According to LAK on r²SCAN geometries, an O atom (bonded to 4 In; 3.28 Å from the defect) at interstitial H (charge +1; as a hydroxyl; nearest metals Ga at 2.5 Å, In at 2.6 Å, In at 2.6 Å, In at 2.9 Å and In at 3.1 Å) in amorphous indium gallium zinc oxide with an atomic ratio of In:Ga:Zn = 5:1:3 (remark: such values missed their lab check; a learned potential made the glass) has a ¹⁷O QCC (C_Q) of 2.08 MHz.

At the HSE06 on r²SCAN geometries level, an O atom (bonded to 3 In and 1 Zn; 3.01 Å from the defect) at an O vacancy with one H 2.9 Å away (charge -1; as H on metal; the missing O was bonded to 2 Ga and 1 Zn; the metals nearest to the vacant site are In at 2.1 Å, In at 2.1 Å, Zn at 2.2 Å, Zn at 3.3 Å and Ga at 3.4 Å) in amorphous indium gallium zinc oxide with an atomic ratio of In:Ga:Zn = 2:1:2 (remark: such values missed their lab check; a learned potential made the glass; it may ionize in a larger cell; metals trap two of the electrons, and in HSE06 such forms are almost never as stable as charge +1; includes a lasting rearrangement of the glass; the sign means little, as η is near 1) shows a ¹⁷O QCC (C_Q) of 2.02 MHz.

At the HSE06 on r²SCAN geometries level, an O atom (bonded to 2 In and 1 Zn; 2.68 Å from the defect) at interstitial H (charge -1; as a hydroxyl; nearest metals Zn at 2.4 Å, Zn at 2.4 Å, Zn at 2.4 Å, Zn at 2.4 Å and In at 2.5 Å) in amorphous In-Zn-O with In:Zn = 1:2 (remark: such values missed their lab check; a learned potential made the glass; it may ionize in a larger cell; metals trap two of the electrons, and in HSE06 such forms are almost never as stable as charge +1) shows a ¹⁷O QCC (C_Q) of 4.92 MHz.

At the HSE06 on r²SCAN geometries level, an O atom (bonded to 2 In and 1 Ga; to 3 In and 1 Ga without the defect; 1.78 Å from the defect) at an O vacancy (charge +2; the missing O was bonded to 2 In and 1 Ga; nearest metals Ga at 2.0 Å, In at 2.3 Å, In at 2.5 Å, Ga at 2.7 Å and In at 3.0 Å) in amorphous In-Ga-O with In:Ga = 2:1 (remark: such values missed their lab check; a learned potential made the glass) shows a ¹⁷O QCC (C_Q) of 5.07 MHz.

At the HSE06 on r²SCAN geometries level, an O atom (bonded to 3 Ga; 3.35 Å from the defect) at interstitial H (charge -1; as H on metal; nearest metals Zn at 1.6 Å, Ga at 1.8 Å, Ga at 2.6 Å, Ga at 3.2 Å and In at 3.2 Å) in amorphous In-Ga-Zn oxide (In:Ga:Zn = 1:2:1) (remark: such values missed their lab check; a learned potential made the glass; usually not the lowest form at this charge; includes a lasting rearrangement of the glass) shows a ¹⁷O QCC (C_Q) of 4.85 MHz.

According to r2SCAN meta-GGA, an O atom (bonded to 2 In and 1 Ga; 2.39 Å from the defect) at an O vacancy (charge +2; the missing O was bonded to 2 Ga and 1 Zn; nearest metals Ga at 1.8 Å, Zn at 1.9 Å, Ga at 2.7 Å, Ga at 2.7 Å and Ga at 3.4 Å) in amorphous In-Ga-Zn oxide (In:Ga:Zn = 2:1:1) (remark: such values missed their lab check; a learned potential made the glass) has a ¹⁷O QCC (C_Q) of 4.99 MHz and a η (EFG) of 0.61.

According to LAK on r²SCAN geometries, an O atom (bonded to 3 In and 1 Zn; 3.80 Å from the defect) at interstitial H (charge +1; as a hydroxyl; nearest metals In at 2.4 Å, Zn at 2.5 Å, In at 2.6 Å, In at 2.7 Å and In at 3.0 Å) in amorphous In-Ga-Zn oxide (In:Ga:Zn = 5:1:6) (remark: such values missed their lab check; a learned potential made the glass) has a ¹⁷O QCC (C_Q) of 2.94 MHz.

According to r²SCAN with semicore states, an O atom (bonded to 1 Ga and 2 Zn at 1.80 to 1.99 Å) in amorphous indium gallium zinc oxide with an atomic ratio of In:Ga:Zn = 1:3:2 (defect-free quenched configuration #8) (remark: such values missed their lab check; a learned potential made the glass) has a ¹⁷O QCC (C_Q) of 3.76 MHz.